| Crystal | Space group | Case | Functional | ΔE_sub [eV] |
|---|---|---|---|---|
| Ga₂TiZn | P4/mmm, no. 123 | Ag-on-Zn substitution, 1 in 8 | DFT (PBE) | 0.18 |